DFT results

According to harmonic transition-state theory on optB88-vdW//rev-vdW-DF2, the reaction CH3C(O)2CHC(C)O* + O* → CH3C(O)2CC(C)O* + OH* on Mo(110) (remark: the same calculation in rev-vdW-DF2 missed its lab check on barriers) has a 200 °C forward rate constant per site at unit coverages, log10(k/s⁻¹) of -8.7, a 300 °C forward rate constant per site at unit coverages, log10(k/s⁻¹) of -4.9, a 400 °C forward rate constant per site at unit coverages, log10(k/s⁻¹) of -2.1 and a common logarithm of the rate constant of the back reaction in s⁻¹ per site, at 300 °C and unit coverages of 6.8. At the harmonic transition-state theory on rev-vdW-DF2 level, the reaction Ru(CH2CHCH2)(CH2CCH2)(cod)* → Ru(CH2CHCH2)(cod)* + CH2CCH2* on Ru(0001) (cod: 1,5-cyclooctadiene) (remark: this method missed its lab check on barriers; a bond is so stretched that an adsorbate may be little more than its pieces; the barrier may be far too high, as the path may not begin at the reactant's lowest pose) shows a decadic logarithm of the forward rate coefficient in s⁻¹ at 200 °C of 7.4, a decadic logarithm of the forward rate coefficient in s⁻¹ at 300 °C of 8.4 and a decadic logarithm of the forward rate coefficient in s⁻¹ at 400 °C of 9.1.